With LC-ωPBE-D3(BJ)/SMD//B3LYP-D4, we obtain for the aqueous cleavage of the Si-O bond of Si(OH)2-O in the ring Si(OH)2O(Si(OH)2O)2 (a cluster model of strained SiO2) by water (associative pathway in pure water, 3 extra explicit H2O) (remark: this method missed its lab check; in ωB97M-V/SMD it lies below a neighboring minimum, so is no barrier from that side) a ΔG(separated reactants → TS1) for Si-O formation with 2 H transfers at 25 °C of 70.2 kJ mol⁻¹.

With LC-ωPBE-D3(BJ)/SMD//B3LYP-D4, we obtain for P–O bond cleavage in PO(OH)₂-OPO(OH)₂ (a cluster model of phosphosilicate glass) by OH⁻ in aqueous solution (dissociative mechanism, 3 additional explicit waters, etchant concentration 1 mol/L) (remark: this method missed its lab check; no saddle was found, so a constrained structure stands in for it; in ωB97M-V/SMD it lies below a neighboring minimum, so is no barrier from that side) a Gibbs energy of the first transition state relative to the separated reactants (P-O breaks and 3 H transfers, 25 °C) of 5.1 kJ/mol and a relative free energy of TS2 at 25 °C (P-O bond formation, separated reactants taken as zero) of 8.1 kJ mol⁻¹.